Computed values

crystal & symmetry & method & remark & result \\
\hline
monoclinic NaCoSi2O6 & C2/c & DFT-r2SCAN & - & density 3.91 g/cm³; energy above competing phases 37 meV/atom; cohesive energy 5.65 eV/atom \\
hexagonal ScRu3B2 & P6/mmm & DFT-r2SCAN & - & formation energy -0.48 eV/atom \\
Pr2O3 & P63/mmc & DFT-r2SCAN & 4f moments left out & net magnetic moment 0.00 μB/atom \\
hexagonal HoRhPb & P-62m & DFT-PBE & 4f moments left out & net magnetic moment 0.00 μB/atom \\
orthorhombic Ba3CuMnSbO9 & Cmc21 & DFT-r2SCAN & - & net magnetic moment 0.00 μB/atom \\
monoclinic Sr2Bi2O5 & P21/m & DFT-HSE06 & - & net magnetic moment 0.00 μB/atom \\
monoclinic NaCu2InI6 & Cm & DFT-r2SCAN & - & density 5.05 g/cm³; energy above competing phases 58 meV/atom; cohesive energy 2.47 eV/atom; states at Fermi level 0.19 per eV per atom \\
Ba2MnOF5 & Cmmm & r²SCAN+U & - & computed least direct gap 1.35 eV \\
tetragonal LaCo2B2C & I4/mmm & DFT-r2SCAN & - & volume 11.7 Å³/atom \\
tetragonal MgV3O4 & I4/mmm & r²SCAN+U & - & density 5.04 g/cm³ \\
monoclinic CuFeO(PO4) & C2/c & DFT-r2SCAN & - & density 4.35 g/cm³; cohesive energy 5.03 eV/atom \\
orthorhombic KB2PO6 & Fdd2 & DFT-r2SCAN & - & volume 10.9 Å³/atom \\
Zr2Ni3Rh3 & Pmmm & DFT-r2SCAN & - & density 9.80 g/cm³; energy above competing phases -1 meV/atom; cohesive energy 5.81 eV/atom; states at Fermi level 0.44 per eV per atom \\
tetragonal Na2MnSnP & P4/nmm & DFT-r2SCAN & - & largest atomic moment 3.75 μB; magnetisation 0.00 T; size of the spin polarisation at Fermi level 0.0 %; lead of parallel spins over the best other order -523 meV per magnetic atom \\
hexagonal CsBiIn2O6 & P63/m & DFT-r2SCAN & - & shear modulus 21 GPa; Young's modulus 56 GPa \\
trigonal LiInMo3O8 & P3m1 & r²SCAN+U & - & volume 11.0 Å³/atom \\
tetragonal TiF4 & I4/mmm & DFT-r2SCAN & - & volume 12.2 Å³/atom \\
orthorhombic LaPt2Ga & Cmcm & DFT-PBE & - & formation energy -0.96 eV/atom \\
trigonal BaMgMnBi2 & P3m1 & DFT-r2SCAN & - & density 6.31 g/cm³; energy above competing phases 40 meV/atom; cohesive energy 2.94 eV/atom \\
CaLa2C & R-3m & DFT-PBE & - & net magnetic moment 0.00 μB/atom \\
monoclinic HfW2Te4S2 & Pm & DFT-r2SCAN & - & formation energy -0.68 eV/atom \\
hexagonal KLiBeF4 & P63 & DFT-HSE06 & - & computed band gap 9.21 eV \\
tetragonal MnFe & P4/mmm & DFT-PBE & - & shear modulus 129 GPa; Young's modulus 314 GPa \\
trigonal Th2OsCl2 & P-3m1 & r²SCAN+rVV10 & - & net magnetic moment 0.00 μB/atom \\
cubic CsVCl6 & F-43m & DFT-HSE06 & - & computed band gap 2.05 eV \\
TlSr(NO2)3 & Cm & DFT-r2SCAN & - & formation energy -0.86 eV/atom \\
orthorhombic FeOF & Pna21 & r²SCAN+rVV10 & - & volume 10.5 Å³/atom \\
AuGaTe2 & I-42d & DFT-HSE06 & - & band gap by HSE06 0.28 eV \\
hexagonal HoPdSb & P63mc & DFT-PBE & 4f moments left out & net magnetic moment 0.00 μB/atom \\
tetragonal LaFe2Ge2 & I4/mmm & DFT-r2SCAN & - & largest atomic moment 2.86 μB; magnetisation 0.69 T; size of the spin polarisation at Fermi level 41 %; lead of parallel spins over the best other order 12 meV per magnetic atom \\
Cr2IrN & P-3m1 & DFT-r2SCAN & - & formation energy -0.41 eV/atom \\
tetragonal CdFe2S4 & I-4 & r²SCAN+rVV10 & - & formation energy -0.56 eV/atom \\